cyclo[CH2CH2CH2CHCH] adsorbed on Mo/Si-terminated tetragonal MoSi2(110) by rev-vdW-DF2 (remark: this method missed its lab check on binding energies) → harmonic-oscillator adsorption free energy at 10 Pa, 200 °C 0.17 eV, harmonic-oscillator adsorption free energy at 10 Pa, 300 °C 0.46 eV, harmonic-oscillator adsorption free energy at 10 Pa, 400 °C 0.74 eV